amorphous SiO2 with 4.1 OH groups/nm², N atom (in C8H20HfN2; bonded to 2 C and Hf; one of 2 alike) of the adsorbed product of the step O-H* + O-Hf(NEt2)3* → (O)2Hf(NEt2)2* + HNEt2 (earlier: Hf(NEt2)4 binds at O-H and loses NEt2 as HNEt2), coverage 0.69 per nm² / PBEsol ΔSCF on r2SCAN+rVV10 geometries (remark: not checked against measurements; one small patch, and a learned potential made the glass; the surface is metastable, as it has a lower form; the product may have lower forms) / N 1s binding energy shift with respect to N bonded to 2 C and Hf in gas-phase tetrakis(diethylamido)hafnium: 0.13 eV
ordered Hf0.5Zr0.5O2 [Pc, monoclinic], Mg_Hf, polar orthorhombic phase, Hf and Zr in alternate (001) planes, charge -2, C1 symmetry / HSE06 at r2SCAN's lattice / mean separation of the defect's magnesium atom from 3 neighbouring oxygen atoms: 2.105 Å